Formula  Symmetry  Method  Result
Rb2LiCuH4  Fddd  r2SCAN  shortest Cu–H distance 1.66 angstrom; shortest Li–H distance 1.86 angstrom; shortest Rb–H distance 3.01 angstrom
cubic Pt$_2$NiAl  Fm$\bar{3}$m  r2SCAN  shortest Pt–Al distance 2.60 angstrom; shortest Pt–Ni distance 2.60 angstrom
orthorhombic EuGe  Cmcm  r2SCAN  first-neighbor distance r(Ge–Ge) 2.60 angstrom; shortest Eu–Ge distance 3.16 angstrom
monoclinic Y$_4$ZnPSe$_2$  P2/m  r2SCAN  shortest Y–P distance 2.81 angstrom; shortest Y–Zn distance 2.85 angstrom; shortest Y–Se distance 2.90 angstrom
orthorhombic Pd$_2$Pt$_3$Al$_3$  Immm  r2SCAN  shortest Pd–Al distance 2.46 angstrom; shortest Pt–Al distance 2.55 angstrom
Ho2CuB8O16  Pbam, no. 55  r²SCAN+U  shortest B–O distance 1.34 angstrom; shortest Cu–O distance 1.97 angstrom; shortest Ho–O distance 2.27 angstrom
TiMn2Ga3  Cmmm  r2SCAN  shortest Mn–Ga distance 2.68 angstrom; shortest Ti–Ga distance 2.72 angstrom
CaCoC  P21/c  r2SCAN  shortest Co–C distance 1.82 angstrom; shortest Ca–C distance 2.75 angstrom
tetragonal Fe$_7$Ga  I4/mmm  r2SCAN  first-neighbor distance r(Fe–Fe) 2.46 angstrom; shortest Fe–Ga distance 2.51 angstrom
monoclinic bismuth selenide  P2$_1$/m  r²SCAN+rVV10  shortest Bi–Se distance 2.85 angstrom
monoclinic CaLaCoNbO$_6$  Pc  r²SCAN+U  shortest Nb–O distance 1.98 angstrom; shortest Co–O distance 2.09 angstrom; shortest Ca–O distance 2.35 angstrom; shortest La–O distance 2.38 angstrom
hexagonal Ca$_2$Sn$_3$Bi$_3$  P$\bar{6}$2m  r²SCAN+rVV10  first-neighbor distance r(Sn–Sn) 3.03 angstrom; shortest Sn–Bi distance 3.25 angstrom; shortest Ca–Sn distance 3.27 angstrom